compound  space group  theory  remark  result
RuPdTl2Cl6  Fm-3m  r2SCAN+rVV10  the magnetic order is undecided  largest atomic moment 1.04 μB; magnetisation 0.03 T; size of the spin polarisation at Fermi level 56 %
CuMnO2F2  Cmmm  r2SCAN+rVV10  -  largest atomic moment 3.24 μB; size of the spin polarisation at Fermi level 100 %
ThCoH3  Cmcm  GGA-PBEsol  -  largest atomic moment 0.81 μB; magnetisation 0.00 T; size of the spin polarisation at Fermi level 0.0 %; lead of parallel spins over the best other order -18 meV per magnetic atom
V2Cs6Cl5F7  P4/mmm  r2SCAN+U  the magnetic order is undecided  largest atomic moment 1.50 μB; magnetisation 0.09 T
TlMoCl6  Cm  HSE  -  largest atomic moment 0.67 μB; magnetisation 0.00 T; lead of parallel spins over the best other order -24 meV per magnetic atom
RuNaO3  R-3  r²SCAN  -  largest atomic moment 1.40 μB; magnetisation 0.00 T; lead of parallel spins over the best other order -208 meV per magnetic atom
beta-pyrochlore Os2KO6  -  r²SCAN  -  largest atomic moment 0.66 μB; magnetisation 0.00 T; size of the spin polarisation at Fermi level 0.0 %; lead of parallel spins over the best other order -57 meV per magnetic atom
EuNa4Te3  I4/mcm  GGA-PBE  -  largest atomic moment 6.83 μB; magnetisation 0.32 T; size of the spin polarisation at Fermi level 88 %; lead of parallel spins over the best other order 1 meV per magnetic atom